Compound; Symmetry; System; Functional; Remark; Result
(101)-oriented alpha-cristobalite SiO2 with 4.9 Q3 Si-OH surface sites per nm²; -; band of the antisymmetric Hf-Cl stretch of Cl bonded to Hf (one mode per cell) at the reacting site after the step Ga-O-H* + HfCl4 → Ga-O-HfCl3* + HCl (earlier: GaMe3 binds at O-H and loses Me as CH4, then H2O replaces the grafted group's Me with OH, releasing CH4 (twice)), simulation cell of 1.6 nm²; r²SCAN+rVV10; "such values missed their lab check in r2SCAN+rVV10; the product may have lower forms; less sure, as it couples to atoms that were held"; "band position (harmonic approximation) 358 cm^-1; harmonic freq. (deuterated, H → D) 356 cm^-1"
β-Si3N4(0001) surface with 6.0 NH2/nm² and 6.0 NH/nm²; -; "reaction Al-N-H* + AlCl3 → Al-N-AlCl2* + HCl (next cycle's ligand exchange; following N-H* + AlMe3 → N-AlMe2* + CH4 and then N-AlMe2* + NH3 → N-AlMe(NH2)* + CH4 and then N-AlMe(NH2)* + NH3 → N-Al(NH2)2* + CH4; the grafted Al is bonded to one N and two NH2 of the surface), simulation cell of area 1.50 nm²"; transition-state theory on HSE06-D3(BJ)//r²SCAN+rVV10; "r2SCAN+rVV10 missed its lab check on barriers; the products lie above the transition state"; "log_10 k(100 °C) for barrier crossing by the adsorbed reactant (k in s⁻¹) 1.6; log_10 k(200 °C) for barrier crossing by the adsorbed reactant (k in s⁻¹) 3.8; log_10 k(300 °C) for barrier crossing by the adsorbed reactant (k in s⁻¹) 5.3; log_10 k(400 °C) for barrier crossing by the adsorbed reactant (k in s⁻¹) 6.3"
monoclinic BiSbTe3; P2/m; point defect Ta_i, ordered phase of the alloy; r²SCAN+rVV10; this charge state isn't settled; "tantalum Bader net charge at a total defect charge of +5 1.50 e; tantalum Bader net charge at a total defect charge of +3 1.37 e; tantalum Bader net charge at a total defect charge of +2 1.29 e; tantalum Bader net charge at a total defect charge of +1 1.20 e; tantalum Bader net charge at a total defect charge of -1 1.07 e"
amorphous In-Ga-O with In:Ga = 2:1; -; O atom (bonded to 2 In and 1 Ga at 1.86 to 2.15 Å), quenched sample no. 5, free of defects; r²SCAN with semicore states; "such values missed their lab check; a learned potential made the glass"; electric quadrupole coupling constant C_Q of the O-17 nucleus 5.34 MHz